Computed values

At the PBEsol ΔSCF on r2SCAN+rVV10 geometries level, a surface O atom (bonded to Al, and to P of the adsorbate; level with the adsorbate-free surface's top heavy atom) beside reacted PCl3 (split into Cl2P (on O) and HCl (with H from the slab, with no bond to the surface)) on amorphous Al2O3 with 7.2 OH groups/nm² (surface coverage 0.90 nm⁻²) (remark: its lab check passed, but had no case like this; one small patch, and a learned potential made the glass; the surface is metastable, as it has a lower form; other products may be lower) shows a BE(O 1s) relative to E_vac of the surface prior to adsorption (single-line experimental calibration) of 537.01 eV and a binding energy offset of the oxygen 1s photoemission peak from the substrate's own peak of 0.97 eV.

At the r2SCAN+rVV10 with HSE06 band edges level, interstitial P in 2H-MoS2 (P63/mmc) (remark: a lower state may be missing) shows a highest stable charge state of 0.00 e and a minimum stable charge state of -1 e.

According to LAK, CaPtSi (Pnma) (r2SCAN structure, axes b < a < c) has a Sharvin conductance per unit area through the (001) plane of 0.419 ×10¹⁵ S/m², a Sharvin conductance per unit area through the (100) plane of 0.371 ×10¹⁵ S/m², a Sharvin conductance per unit area through the (010) plane of 0.552 ×10¹⁵ S/m², a Sharvin conductance per unit area through the (110) plane of 0.509 ×10¹⁵ S/m², a Sharvin conductance per unit area through the (101) plane of 0.428 ×10¹⁵ S/m² and a Sharvin conductance per unit area through the (011) plane of 0.540 ×10¹⁵ S/m².

At the r2SCAN+rVV10 level, an inhibitor layer of 1-octanethiol (bound by OctSH + NH2* → C8H17S* + NH3) on amorphous Si3N4 with 4.3 NH2 and 4.3 NH per 100 Å² of surface (grafting density 0.9 molecules/nm², 1.16 nm² simulation cell) (remark: one patch of a glass that a learned potential made; the slab has a lower form; this layer may not form) shows a θ_vdW of 0.48, a maximum opening diameter of 5.6 Å and a mean top-atom height of the adsorbed molecules above the surface of 4.4 Å.

At the r2SCAN meta-GGA level, a Ti atom (bonded to 6 N at 2.09 to 2.12 Å; 4.2 Å into the electrode from the electrode's outer plane) in a stack of TiN(001)/a-Al2O3/TiN(001) stack (remark: one small model of the interface; the stack has a lower, rebuilt form) shows a ground-state net Bader charge on the titanium atom of 1.85 e.

According to r2SCAN meta-GGA, a Ga atom (bonded to 4 O; to 5 O without the defect; 2.17 Å from the defect) at an O vacancy (charge +2; the missing O was bonded to 1 In and 3 Ga; nearest metals Ga at 2.2 Å, In at 2.3 Å, Ga at 2.5 Å, Ga at 2.6 Å and Ga at 3.0 Å) in amorphous In-Ga-Zn oxide (In:Ga:Zn = 1:3:2) (remark: such values missed their lab check; a learned potential made the glass) has a NQCC C_Q for Ga-71 of -13.6 MHz and a η (EFG) of 0.56.

According to r2SCAN meta-GGA, O at the Σ5 (210)[001] symmetric tilt grain boundary in fcc Cu (interstitial, 1.17 solute atoms per nm²) has a closest O-Cu approach of 1.94 Å, a Bader charge on the oxygen solute of -1.11 e and an expansion normal to the boundary relative to the clean boundary of 0.06 Å.

At the HSE06 on r2SCAN geometries level, an O atom (bonded to 1 Ga and 2 Zn; 2.74 Å from the defect) at an O vacancy holding one H (charge -1; as H on metal; the missing O was bonded to 1 In, 1 Ga and 1 Zn; nearest metals Ga at 1.8 Å, Zn at 2.1 Å, In at 2.6 Å, Zn at 2.7 Å and Zn at 3.3 Å) in InGaZnO4 in the amorphous phase (remark: such values missed their lab check; a learned potential made the glass; it may ionize in a larger cell; metals trap two of the electrons, and in HSE06 such forms are almost never as stable as charge +1; includes a lasting rearrangement of the glass) shows a ¹⁷O quadrupole coupling constant (C_Q) of 2.98 MHz.

At the r2SCAN+rVV10 level, the reaction phenol → OPh* + H* (by O-H scission) on bare Ru(0001) (1.01 nm² cell) shows a dTS(O–H) of the bond cleaved in the reaction of 1.30 Å, a lower bound for the imaginary normal-mode frequency of the first-order saddle point of 1358 cm^-1 and a zero-point energy difference between the transition state and the separated reactants of -0.26 eV.

According to harmonic transition-state theory on rev-vdW-DF2, SiH4(a) → SiH3(a) + H(a) on Si-terminated t-MoSi2(112) predosed to a coverage of 14.5 F atoms/nm² (1.24 nm² surface supercell) (remark: this method missed its lab check on clean surfaces' barriers; the surface itself rearranges; the layer rearranges into a higher form than its reference, and a lower one may exist; an adsorbed state may be short-lived; the layer has a lower arrangement that the search missed; the barrier may be too high, as the path starts above the reactants' lowest state; the saddle has no imaginary mode on a rigid slab; may include a further rebuilding of the surface) has a log₁₀(k_−1/s⁻¹), reverse step, per site with θ = 1 for each reacting adsorbate, T = 300 °C of 2.9.

At the binary-encounter-Bethe (BEB) theory on Hartree-Fock orbitals with an ωB97M-V threshold level, gaseous SnClBr2 (name: dibromochlorotin) (remark: not checked against measurements) shows a total EI cross section (70 eV) of 14.2 Å², a total EI cross section (100 eV) of 13.3 Å², a total EI cross section (200 eV) of 9.90 Å², a total EI cross section (500 eV) of 5.53 Å² and a total EI cross section (1000 eV) of 3.28 Å².

According to HSE06-D3(BJ)//r2SCAN+rVV10, the reaction Si-H* + AlCl3 → Si-AlCl2* + HCl (ligand exchange on a hydrogen-ended surface) on (111) face of silicon with one hydrogen atom chemisorbed on every outermost atom (1.15 nm² surface cell) (remark: not checked against measurements) has an adsorption energy prior to reaction (negative values indicate binding) of -0.81 eV, a ΔE_rxn (separated reactants → separated products) of 0.70 eV, a net energy change for adsorption plus surface reaction, starting from separated reactants and excluding product desorption of 0.20 eV and a volatile by-product desorption energy of 0.50 eV.

At the HSE06 hybrid DFT level, the H interstitial at the SiO2/Si0.75Ge0.25(001) interface (Si0.75Ge0.25 strained to Si) (on the a-SiO2 side, 5.6 Å from interface 1, bonds: 1 O at charge +1, 1 Si at charge -1) (remark: one site in one model) shows a net spin magnetic moment in charge state 0 of 1 μ_B, a partial charge of the hydrogen atom from intrinsic atomic orbitals, charge state 0 of 0.01 e and a maximum on-site spin moment from Hirshfeld partitioning, on H, charge state 0 of 0.75 μ_B.

According to r2SCAN-D4//ωB97X-D3(BJ), the gas-phase dissociative electron attachment e⁻ + P(OMe)2 → P(OMe)⁻ + OCH3 (remark: not checked against measurements) has a thermochemical threshold at 0 K of 2.76 eV.

According to rev-vdW-DF2, adsorbed MoO2Cl2 on clean CoSi2(111) with a Si–Co–Si triple layer as the outermost layer (molecular adsorption, coverage 0.91 nm⁻²) (remark: partly dissociated, with a bond stretched by over 18%) has a d_min(Mo_ads-Co_surf) of 2.56 Å.

According to HSE06 hybrid DFT, a Si-for-Hf substitution complexed with a C-for-O substitution in ferroelectric orthorhombic HfO2 (lowest formation energy configuration for each q) (remark: its two charges lie on unlike sites or axes; not checked against measurements) has a transition level ε(2+/+) measured from the VBM of 3.22 eV, a shift per unit pressure of the (+2/+1) defect level measured from the valence band edge, ET − EV of -11 meV/GPa and a pressure coefficient of the (+2/+1) transition level relative to the conduction band, as depth below the CBM of 20 meV/GPa.